- Nb$_3$CrC$_4$ in Pm-3m, cubic: SCAN+rVV10 density of states N(E) averaged over approximately E$_F$ ± 0.2 eV 0.285 states/eV per atom, spin polarization near E$_F$ -4.59 %, largest atomic spin magnetic moment 2.412 Bohr magnetons
- dicobalt boride in I4/mcm, tetragonal, +1.6% equibiaxial strain in (001): PBEsol+DMFT largest long-lived d-shell local moment in the paramagnetic state 0.478 Bohr magnetons, highest instantaneous on-site magnetic moment of the d electrons 1.503 Bohr magnetons, mass enhancement m*/m 1.816
- SrRhGa in P4/nmm, tetragonal, -0.75% equibiaxial strain in (001): r²SCAN lattice parameter along the a axis 4.365 Å, c-axis length 7.490 Å, mass density 6.056 g/cm³, mean nearest-neighbour (NN) spacing 2.722 Å, shortest Ga nearest-neighbour distance 2.501 Å, longest center-to-vertex distance in the Ga coordination polyhedron 2.501 Å
- Au$_9$CdIn$_2$ in P-3m1, trigonal: r²SCAN mass density 16.02 g/cm³, mean nearest-neighbour (NN) spacing 2.940 Å, lattice parameter along the a axis 5.934 Å, c-axis length 7.190 Å, Au-site bond length averaged over the 12 nearest neighbours 2.956 Å
- Pt$_7$Zn in Fm-3m, cubic: HISS theoretical energy band gap 0.00 eV
- Sr$_2$PtH$_4$ in I4/mmm, tetragonal: GGA-PBEsol static ε$_r$ 16.1
- CsSnH in Ama2: BLYP m$_e$* 0.16 m₀
- Mo$_3$S$_5$Se in R3, rhombohedral: r2SCAN+SOC m$_e$* 0.75 m₀
- HfZrTiSe6 in P312, at 1.5 GPa: r2SCAN+D3(BJ) (remark: without LO-TO splitting) ω$_{max}$(Γ) 267 cm⁻¹
- ScZrRuCo in P4mm, tetragonal, +1.2% equibiaxial strain in (100): r²SCAN c-axis length 6.384 Å, mass density 7.463 g/cm³, mean nearest-neighbour (NN) spacing 2.760 Å, shortest Co nearest-neighbour distance 2.737 Å, longest center-to-vertex distance in the Co coordination polyhedron 3.266 Å, relative change in the (100) interplanar spacing -0.669 %
- Ca$_2$AgAs in Fm-3m, cubic: BEEF-vdW theoretical energy band gap 0.00 eV
- SnCl$_3$Br in Pmn2$_1$, orthorhombic, at p = 1.5 GPa: rVV10 atomic volume 28.4 Å^3/atom
- BaIr in R-3m, rhombohedral, at p = 8 GPa: r²SCAN (remark: doubtful) density of states N(E) averaged over approximately E$_F$ ± 0.2 eV 0.662 states/eV per atom
- Cu2ZnSiS2Te2 in C2, -1.5% biaxial strain in the (001) plane: r2SCAN+D4+SOC atomic volume 21.3 Å^3/atom
- Li2CdGeSe2S2 in P1: GGA-PBEsol compression modulus 37 GPa
- L12 Pt$_3$Ge in Pm-3m, cubic: r²SCAN mass density 17.95 g/cm³, mean nearest-neighbour (NN) spacing 2.781 Å, lattice parameter along the a axis 3.933 Å, Pt-site bond length averaged over the 12 nearest neighbours 2.781 Å